Calculated properties

A surface Zr atom (bonded to 6 O, and to F of the adsorbate; 1.3 Å below the adsorbate-free surface's top heavy atom) beside reacted SiMe3F (split into C3H9Si (on O) and F (on Zr)) on clean m-ZrO2(-111) (0.75 nm⁻² coverage) was studied in r²SCAN ΔSCF on r²SCAN+rVV10 geometries (remark: its lab check passed, but had no case like this; its calibration, in a metal, may not carry over; other products may be lower; less sure for a transition metal in a compound), where its BE(Zr 3d5/2) relative to E_vac of the surface prior to adsorption (single-line experimental calibration) equals 186.85 eV.
Within r²SCAN ΔSCF on r²SCAN+rVV10 geometries, a Zr atom (in Cl2Zr; bonded to 2 Cl, and to 2 O of the surface) of the adsorbed product of the step O-H* + O-ZrCl3* → (O)2ZrCl2* + HCl (earlier: ZrCl4 binds at O-H and loses Cl as HCl) on low-cristobalite SiO2 (101) facet terminated by single silanols at 4.9/nm² (0.61 nm⁻² coverage) (remark: its lab check passed, but had no case like this; its calibration, in a metal, may not carry over; the product may have lower forms; less sure for a transition metal in a compound) is found to have a BE(Zr 3d5/2) relative to E_vac of the surface prior to adsorption (single-line experimental calibration) of 188.51 eV.